clean RuAl(110) with adsorbed Si2Cl6 (molecularly adsorbed at 1.00 per nm²) was studied in r2SCAN+rVV10 (remark: at best metastable, as a reacted form is lower in r2SCAN+rVV10), where its shortest bond from adsorbate Cl to surface Ru equals 2.56 Å, its largest change in Si-Si bond length on adsorption equals 0.041 Å and its largest change in silicon-chlorine bond length on adsorption equals 0.030 Å. Within rev-vdW-DF2, SiHCl2 on Ru(0001) is found to have a shortest Cl–Ru bond length between adsorbate and surface of 2.52 Å, a shortest Si–Ru bond length between adsorbate and surface of 2.33 Å, a shortest H–Ru bond length between adsorbate and surface of 1.68 Å, a longest Cl-Si bond length in the adsorbate of 2.21 Å and an internal Si-H bond length of the adsorbate of 1.90 Å. clean RuO2(110) with adsorbed HCl (coverage 0.85 per nm², reacted: split into Cl (on Ru) and H (on O), 1 Cl-H bond opened) was studied in RPBE (remark: the slab's magnetism is unchecked), where its shortest bond from adsorbate Cl to surface Ru equals 2.37 Å.